* ZrHf2S4Se2, neutral V(Se) (next to 1 Hf and 2 Zr) in a sheet, 27 atoms per supercell: r2SCAN+D3(BJ)-ATM (remark: doubtful: the moment doesn't fit the electron count, so bands are partly filled on this k-mesh) calculated widest gap near the Fermi level 1.337 eV, calculated gap between filled and empty levels 0.000 eV
* Al3In3P2Sb4 (P1): r2SCANh calculated widest gap near the Fermi level 0.786 eV, calculated gap between filled and empty levels 0.786 eV